Calculated properties

When Sn (I41/amd) is measured, the shear modulus is 18.4 GPa (cast). When Sn (tetragonal (white tin), I41/amd) is measured, the Young's modulus is 53 GPa.
Q: What does PBE give for Sn (space group Pm-3m)?
A: The D(E) averaged from about 0.2 eV below to about 0.2 eV above EF is 0.600 states/eV per atom, the average Fermi velocity is 13.14 10⁵ m/s, the isotropic shear modulus μ (Hill approximation) is 13.89 GPa, the polycrystalline Young's modulus (Hill) is 37.73 GPa, the elastic stiffness c11 is 100.1 GPa and the elastic stiffness c12 is 16.42 GPa.

Q: What does PBEsol give for tetragonal TiNbCo6 (space group P4/mmm) (+0.75% equibiaxial strain in (001))?
A: The D(E) averaged from about 0.2 eV below to about 0.2 eV above EF is 1.136 states/eV per atom, the strain energy is 1.252 meV per atom and the average of the two in-plane principal stresses (tension taken as positive) is 2.531 GPa.

Q: What does r2SCAN give for monoclinic Ag3Au2InSn2 (space group Pm) (-2.4% [001] uniaxial strain, lateral dimensions fixed)?
A: The D(E) averaged from about 0.2 eV below to about 0.2 eV above EF is 0.307 states/eV per atom, the strain energy is 3.273 meV per atom and the axial stress under uniaxial loading (tensile positive) is -2.125 GPa.

Q: What does r2SCAN give for Cu2NbN2Br (space group P-6m2)?
A: The D(E) averaged from about 0.2 eV below to about 0.2 eV above EF is 0.667 states/eV per atom.

Task: estimate the RPBE result for Pb3GeSi6 (space group R3m) (remark: doubtful).
Answer: D(E) averaged from about 0.2 eV below to about 0.2 eV above EF 0.125 states/eV per atom

Task: estimate the TPSS result for hexagonal ScNbSe4 (space group P-6m2).
Answer: D(E) averaged from about 0.2 eV below to about 0.2 eV above EF 1.017 states/eV per atom

Task: estimate the PBEsol result for hexagonal RbLi4La (space group P6/mmm) (-3% axial strain in the [0001] direction).
Answer: D(E) averaged from about 0.2 eV below to about 0.2 eV above EF 0.885 states/eV per atom, strain energy 1.534 meV per atom and axial stress under uniaxial loading (tensile positive) -0.379 GPa

Task: estimate the r2SCAN result for SiSn (space group I-4m2) (at 6 GPa).
Answer: D(E) averaged from about 0.2 eV below to about 0.2 eV above EF 0.356 states/eV per atom and average Fermi velocity 13.37 10⁵ m/s